| Compound | System | Theory | Remark | Result |
|---|---|---|---|---|
| the transition state for diffusion of F into the Al-terminated NiAl(100) surface | the most weakly bound atom of an adsorbed layer of 4.5 F atoms/nm² (3 per cell), with the others left on the surface, between its most stable site on the surface and that up to 2.15 Å deep | rev-vdW-DF2 | the saddle leads to a state with another adatom moved | frequency ν of the softer of the two F vibrations perpendicular to the diffusion path, host held fixed 188 1/cm; ν_⊥(F) (higher of two modes perpendicular to the path, fixed host) 212 1/cm |
| fluorine adatom on rhodium (111) | - | transition-state theory on RPBE with PBEsol's prefactor | the same calculation in r2SCAN+rVV10 missed its lab check on barriers; only a scale, as the barrier is under 3 kT | rate constant k_hop(25 °C) per path, easiest direction 6.2e+11 s⁻¹; rate constant k_hop(100 °C) per path, easiest direction 1e+12 s⁻¹; rate constant k_hop(250 °C) per path, easiest direction 1.8e+12 s⁻¹; rate constant k_hop(400 °C) per path, easiest direction 2.5e+12 s⁻¹ |
| α-cristobalite SiO2(101) with an F coverage of 4.9 nm⁻² | etch step (*O)2SiF2 + F(g) → (*O)SiF3 + *O• (F• breaking the Si-O back bond, from the Si side; once the site has reacted with 1 HF), simulation cell with a 1.63 nm² cross-section parallel to the surface | r2SCAN+rVV10 | not checked against measurements; a structure isn't fully relaxed | adsorption energy before reaction (negative if bound) -0.37 eV |
| the reaction MoOCl* → MoCl* + O* on Mo/Si-terminated tetragonal MoSi2(110) | - | r2SCAN+rVV10//rev-vdW-DF2 | this method puts whole depositions too far uphill | reaction energy E_rxn, non-interacting separate adsorbates 0.81 eV |